Calculations on SiH3 adsorbed on Si-terminated C54-TiSi2(111) precovered with 15.4 Si per nm² (1.36 nm² cell) with rev-vdW-DF2 (remark: the surface itself rearranges; the layer rearranges into a lower form than its reference; the layer is metastable) yield a net Bader charge on the adsorbate of 0.02 e, a work function change on adsorption of 0.10 eV and a highest harmonic wavenumber of the adsorbate of 2129 cm-1. With LAK, we obtain for YPdGa₂ in Cmcm (r2SCAN structure, axes a < c < b) a ballistic conductance per area (across the (001) plane) of 0.454 ×10¹⁵ S/m², a ballistic conductance per area (across the (100) plane) of 0.505 ×10¹⁵ S/m², a ballistic conductance per area (across the (010) plane) of 0.428 ×10¹⁵ S/m², a ballistic conductance per area (across the (110) plane) of 0.493 ×10¹⁵ S/m², a ballistic conductance per area (across the (101) plane) of 0.500 ×10¹⁵ S/m² and a ballistic conductance per area (across the (011) plane) of 0.476 ×10¹⁵ S/m². Calculations on the initial uptake of Mo(CO)6 with no inhibitor on (100)-oriented Cu₂O carrying 5.6 OH/nm² in bridge sites (simulating copper's native oxide) relative to an amorphous SiO₂ substrate carrying 4.1 OH/nm² (precursor at 10 Pa) with transition-state theory on rev-vdW-DF2//r2SCAN+rVV10 (no better than guessing on published processes) (remark: this method missed its lab check on sticking probabilities; first steps on ideal surfaces, not a film's selectivity; one patch of a glass that a learned potential made; the slab has a lower form; this approach missed its lab check on selectivity) yield a log10 of the uptake rate on oxidised Cu over that on SiO2 (150 °C) of -2.3, a log10 of the uptake rate on oxidised Cu over that on SiO2 (250 °C) of -1.9 and a log10 of the uptake rate on oxidised Cu over that on SiO2 (350 °C) of -1.7. Calculations on a Ga₂Se₃ monolayer in the α-In₂Se₃ structural family (at -2% biaxial strain, in a form with sixfold metals and the middle anion moved along a lattice vector, on the polar form's lattice) with r²SCAN (remark: not checked against measurements) yield an energy relative to the polar form of 54.16 meV per 5-atom cell. Calculations on an O atom (bonded to 3 In and 1 Zn; 2.97 Å from the defect) at interstitial H (charge +1; as a hydroxyl; nearest metals Zn at 2.3 Å, Zn at 2.4 Å, Zn at 2.8 Å, In at 2.9 Å and Zn at 2.9 Å) in a-InGaZnO (In:Ga:Zn = 4:2:3) with LAK on r2SCAN geometries (remark: such values missed their lab check; a learned potential made the glass) yield a quadrupole coupling C_Q of ¹⁷O of 2.71 MHz. Calculations on the gas-phase reaction MoOBr3 → MoOBr2 + Br with a collision-limit estimate on PBE0-D3(BJ) with Lindemann falloff (remark: not checked against measurements) yield a log10 of an upper bound on the rate constant in s⁻¹ (300 °C, in 100 Pa of N2) of -9.1. Calculations on loss of the CH₃C(CH)C(CH₂)CH₃ ligand from adsorbed Ru(CH₃C(CH)C(CH₂)CH₃)(CO)₃, giving Ru(CO)₃* + CH₃C(CH)C(CH₂)CH₃*, on Ru(10-15) with harmonic transition-state theory on RPBE//rev-vdW-DF2 yield a log10 of the forward rate constant in s⁻¹ (200 °C) of 8.9, a log10 of the forward rate constant in s⁻¹ (300 °C) of 9.6, a log10 of the forward rate constant in s⁻¹ (400 °C) of 10.1 and a log10 of the backward rate constant in s⁻¹ (300 °C, per site at unit coverages) of 9.1. Calculations on the aqueous cleavage of the Ge-H bond of GeH(SiH3)2-H (a cluster model of SiGe) by F⁻ (3 further explicit waters, etchant at 1 mol/L, direct path with no adduct) with ωB97M-V/SMD//B3LYP-D4 (remark: this method missed its lab check; ωB97M-V's barriers for Ge and SiGe are far above those from measured etch rates) yield a gas-phase electronic part of the Gibbs energy barrier at 25 °C of 98.2 kJ/mol, a continuum solvation part of the Gibbs energy barrier at 25 °C of 38.0 kJ/mol, a zero-point part of the Gibbs energy barrier at 25 °C of -5.0 kJ/mol, a thermal enthalpy part of the Gibbs energy barrier at 25 °C of 1.0 kJ/mol and an entropic (-TΔS) part of the Gibbs energy barrier at 25 °C of 50.5 kJ/mol. With DD-PBE0, we obtain for self-trapped holes (a peroxide at charge +2) in amorphous In2O3 (on atoms within a few Å of an O site at the top of the valence band, originally bonded to In at 2.05 Å, In at 2.07 Å, In at 2.08 Å, Fermi level at the conduction band minimum, against the perfect film) (remark: a learned potential made the glass; not checked against measurements, and a related check on crystals missed; a single hole may be bound too weakly; one site in one model; includes a lasting rearrangement of the glass) a formation energy (charge +1) of 1.63 eV. Calculations on the complex formed by an O vacancy and a substitutional Nb impurity at the Hf site (V_O–Nb_Hf) in monoclinic HfO₂ in P2₁/c (on the O site with 4 Hf neighbours at a mean 2.20 Å, net spin 2 μB at charge -1 and 1 μB at charge -2) with r²SCAN (remark: from an extrapolated curve; such values missed their lab check) yield a relaxation energy (charge -2, from the geometry of charge -1) of 0.64 eV and a Huang Rhys factor (charge -2, from the geometry of charge -1) of 17. With ωB97M-V//ωB97X-D3(BJ), we obtain for the NbFCl₃ + Cl⁻ channel of DEA to gaseous NbFCl₄ (remark: not checked against measurements) a thermochemical threshold energy at 0 K of -0.66 eV. Calculations on the decomposition of surface-bound Al(CH₃)F to surface-bound Al(CH₃) and fluorine adatom on Mo(111) with r2SCAN+rVV10//rev-vdW-DF2 (remark: this method puts whole depositions too far uphill) yield a reaction energy (each species adsorbed separately) of 0.47 eV. With PBEsol on HSE06 geometries, we obtain for an O vacancy (charge +2; 2.7 Å into the amorphous SiO2 from the interface; nearest its centre are O at 2.2 Å, O at 2.2 Å and Si at 2.5 Å) in a stack of SiO₂ film on Si₃N₄ (remark: atoms' shifts narrowly missed their lab check; one small model of the interface) an initial-state O 1s binding-energy shift caused by the defect (one atom 3.2 Å from the defect's centre) of 1.67 eV, an initial-state O 1s binding-energy shift caused by the defect (one atom 3.4 Å from the defect's centre, the lower in value of 2 sorts there) of 1.06 eV, an initial-state O 1s binding-energy shift caused by the defect (one atom 3.4 Å from the defect's centre, the higher in value of 2 sorts there) of 2.66 eV, an initial-state Si 2p binding-energy shift caused by the defect (one atom 3.5 Å from the defect's centre) of 2.01 eV, an initial-state Si 2p binding-energy shift caused by the defect (one atom 3.6 Å from the defect's centre) of 2.18 eV and an initial-state O 1s binding-energy shift caused by the defect (one atom 3.8 Å from the defect's centre, the lower in value of 2 sorts there) of 1.26 eV. With PBE0-D3(BJ)//ωB97X-D3(BJ), we obtain for WOCl₄ + BCl₃ → W(BCl₂O)Cl₅ (addition, gas phase) (remark: not checked against measurements) a transition-state enthalpy at 298 K (relative to the separated reactants, singlet path, step 2 of 2) of -1.0 kJ/mol. Calculations on the reaction Ru(dmbd)(CO)2* + H2 → Ru(dmbd)(CO)2(H2) (which leaves the surface) on amorphous Si3N4 with 4.3 NH2 and 4.3 NH per nm², carrying the product of Ru(dmbd)(CO)3 → Ru(dmbd)(CO)2* + CO (1.16 nm² cell, gas at 10 Pa) with transition-state theory on r2SCAN+rVV10 (remark: not checked against measurements; its edge-sharing tetrahedra may be unusually reactive; one patch of a glass that a learned potential made; the slab has a lower form) yield a Arrhenius activation energy of the reaction from the adsorbed state (250 °C) of 1.04 eV, a log10 of the prefactor of the reaction from the adsorbed state in s⁻¹ (250 °C) of 13.1, a log10 of the rate constant of the reaction from the adsorbed state in s⁻¹ (250 °C) of 3.1, a log10 of the reverse rate constant in s⁻¹ (250 °C) of 8.1, a Arrhenius activation energy of desorption of the gaseous product (250 °C) of 0.54 eV and a log10 of the prefactor of desorption of the gaseous product in s⁻¹ (250 °C) of 17.6. Calculations on tetraisopropoxohafnium adsorbed on a full inhibitor layer of (dimethylamino)trimethylsilane (bound by SiMe3(NMe2) + H* → SiC3H9* + C2H7N; 2.8 per nm²) on a-SiO₂ slab with 4.1 surface OH per nm² (1.45 nm² cell) with rev-vdW-DF2//r2SCAN+rVV10 (remark: not checked against measurements; one patch of a glass that a learned potential made; the slab has a lower form) yield a molecular adsorption energy (negative if bound) of -0.77 eV. With PBEsol, we obtain for the rutile TiO₂ (201)[010] symmetric tilt grain boundary (remark: not checked against measurements; may depend on the cell's size) a grain boundary energy of 1.003 J/m². Calculations on Si-doped tetragonal ZrO₂ (P42/nmc) with 6.25% of the cation sites substituted (clamped to the polar phase's (111) plane at -1% biaxial strain, in its own lowest orientation, one quasi-random Zr30Si2O64 cell) with LDA (remark: the same calculation in r2SCAN+rVV10 missed its lab check) yield an energy relative to the polar Pca21 film of -50.7 meV per formula unit. Calculations on the etch step *ReF5 + *F → ReF6(g) (the Re is an adatom, and takes F from the terrace) on Re(0001) with 3.8×10¹⁴ F/cm² on its terrace (1.05 nm² cell) with RPBE//r2SCAN+rVV10 (remark: not checked against measurements; a higher saddle may lie on the way) yield an activation barrier of 1.09 eV. With r²SCAN, we obtain for TaN in P-6m2 (WC-type structure, in compression along [10-10], other stresses relaxed) a transverse strain (perpendicular to the load and to [-12-10], at 12% compressive strain) of 1.4 %, a transverse strain (perpendicular to the load and to [-12-10], at 14% compressive strain) of 1.5 %, a transverse strain (perpendicular to the load and to [-12-10], at 16% compressive strain) of 1.4 %, a transverse strain (perpendicular to the load and to [-12-10], at 16.6% compressive strain) of 1.3 %, a transverse strain (perpendicular to the load and to [-12-10], at 18% compressive strain) of 0.6 % and a transverse strain (perpendicular to the load and to [-12-10], at 20% compressive strain) of -4.7 %. Calculations on monoclinic (P21/c) ZrO2 with Ce on 9.38% of the cation sites (stress-free, one quasi-random Zr29Ce3O64 cell) with PBEsol (remark: not checked against measurements) yield a mean optical permittivity of 5.50. Calculations on a C atom (bonded to 3 H and N; one of 4 alike) of intact adsorbed SiMe2(NMe2)2 on bare Rh(111) (coverage 1.01 per nm²) with r2SCAN+rVV10 yield a shortest bond length C-H of 1.09 Å, a longest bond length C-H of 1.10 Å, a bond length C-N of 1.48 Å and a height above the adsorbate-free surface's top heavy atom of 2.8 Å. Calculations on dissociative electron attachment to gas-phase WCl₂Br₂ yielding WClBr₂⁻ + Cl with B2GP-PLYP-D3(BJ)//ωB97X-D3(BJ) (remark: not checked against measurements) yield a thermochemical threshold energy at 0 K of 2.08 eV. Calculations on the oxidative attack of Cl₂ on the In–P bond of the In(OH)₂(H₂O)–PH₂ cluster model of InP in water (3 further explicit waters, etchant at 1 mol/L, multistep oxidation) with LC-ωPBE-D3(BJ)/SMD//B3LYP-D4 (remark: this method missed its lab check; the change with temperature is unreliable; rough, as its top isn't a saddle; the metal has fewer neighbors than in many solids, so may react far more easily than its film; the metal may hold too few waters; ωB97M-V's barriers on metals are below measured ones) yield a log10 of the Eyring rate per bond in s⁻¹ (80 °C, 1 mol/L of etchant) of 10.1.